[MACE-MPA-0+D3(BJ) (machine-learned potential)] Sn3GeSi2N8 [Imm2], +2.25% shear strain between [001] and [010]: E_strain = 2.446 meV/atom, tangential stress = 3.173 GPa
[SevenNet-0 (machine-learned potential)] NbRuCoAl [P4mm], -2.4% biaxial strain in the (001) plane, other dimensions held (remark: doubtful: it relaxed to a cell whose proportions differ from the given one's by over 8%): E_strain = 24.20 meV/atom, average of the two in-plane principal stresses (tension taken as positive) = -12.68 GPa
[MACE-MPA-0 (machine-learned potential)] Ti6GaBSb [P-6], +1% uniaxial strain along [0001]: E_strain = 0.549 meV/atom, uniaxial stress σ (positive in tension) = 1.083 GPa
[PET-OMAD-S (machine-learned potential)] In3AlN4 [Pm], +3% biaxial strain in the (001) plane: E_strain = 19.00 meV/atom, average of the two in-plane principal stresses (tension taken as positive) = 7.010 GPa
[PET-OMAD-S (machine-learned potential)] Pd7Ga3 [#12], -3% (001) biaxial strain: E_strain = 22.36 meV/atom, average of the two in-plane principal stresses (tension taken as positive) = -8.489 GPa
[PET-OMat-S (machine-learned potential)] Li2NiTiS4 [P2/m], -2% uniaxial strain along [001]: E_strain = 1.398 meV/atom, uniaxial stress σ (positive in tension) = -1.317 GPa
[PET-MAD-S 1.6 (machine-learned potential)] Si3Ge5 [#6], -1% (010) biaxial strain: E_strain = 2.134 meV/atom, average of the two in-plane principal stresses (tension taken as positive) = -1.596 GPa
[PBEsol] Ge2Sb2Te5 [Cm], -3% biaxial strain in the (001) plane: E_strain = 19.46 meV/atom, average of the two in-plane principal stresses (tension taken as positive) = -3.654 GPa
[PET-OMAD-S (machine-learned potential)] GeSiN2O [#8], uniaxial strain ε = +1.2% along [001]: E_strain = 1.452 meV/atom, uniaxial stress σ (positive in tension) = 3.083 GPa
[rigid-ion Morse (force field)] SnGeO4 [I-4m2], +2.4% uniaxial strain along [001], other dimensions held: E_strain = 5.061 meV/atom, uniaxial stress σ (positive in tension) = 5.620 GPa
[PBEsol] InGaPSb [#25], -1% (001) biaxial strain: E_strain = 1.550 meV/atom, average of the two in-plane principal stresses (tension taken as positive) = -0.892 GPa
[Vashishta (force field)] orthorhombic tridymite (SiO2) [C2221], +2% biaxial strain in the (001) plane: E_strain = 2.278 meV/atom, average of the two in-plane principal stresses (tension taken as positive) = 1.216 GPa
[CHGNet 0.3.0 (machine-learned potential)] Sr3CoIrO6 [#167], +3% (0001) biaxial strain: E_strain = 10.90 meV/atom, average of the two in-plane principal stresses (tension taken as positive) = 3.982 GPa
[PET-OMat-S (machine-learned potential)] NiAs-type manganese selenide, uniaxial strain ε = -0.5% along [1-100]: E_strain = 0.087 meV/atom, uniaxial stress σ (positive in tension) = -0.315 GPa
[PBE+D3(BJ)] gamma-gallium selenide, +1% (0001) biaxial strain: E_strain = 1.453 meV/atom, average of the two in-plane principal stresses (tension taken as positive) = 1.060 GPa
[PBEsol] La2AlNiO6 [#123], biaxially strained by +1% in the (001) plane, cell otherwise fixed: E_strain = 3.021 meV/atom, average of the two in-plane principal stresses (tension taken as positive) = 4.778 GPa